With HSE06, we obtain for marshite (copper(I) iodide) a calculated band gap of 2.7 eV. In the lab, it shows a band gap of 3.0 eV (approximate).

Calculations on SnOS [P3m1] with vdW-DF yield a volume of 20 Å³ per atom.

With GGA-PBE, we obtain for Zr3Si5C8 [P3m1] (+2% uniaxial strain along [0001]) (remark: doubtful) a mean electronic relative permittivity of 13.49 and a long-wavelength refractive index (mean over directions) of 3.672.

With GGA-PBE, we obtain for ordered Sn1.5Ge0.5SiN4 [Pm] (+1% uniaxial strain along [001]) a lattice constant a of 8.195 Å, a lattice constant b of 3.196 Å, a lattice constant c of 8.426 Å, a density of 5.108 g/cm³, a mean distance to the nearest neighbour of 1.857 Å and a shortest distance from Ge to its first shell of neighbours of 1.835 Å.

Calculations on Ti2CN [R-3m] (+2.25% biaxial strain in the (0001) plane) with AM05 yield a density of states within about 0.2 eV of the Fermi level of 0.318 states/eV per atom and a mean Fermi velocity of 6.014 10⁵ m/s.

Calculations on Ti2Ta2Al5Ni [P4mm] with r²SCAN yield a density of states within about 0.2 eV of the Fermi level of 0.544 states/eV per atom.

With MACE-MPA-0 (machine-learned potential), we obtain for Sn3GeO8 [Pmmm] a volume of 12 Å³ per atom.

With r²SCAN, we obtain for MoReS3Se [P3m1] a density of states within about 0.2 eV of the Fermi level of 0.408 states/eV per atom.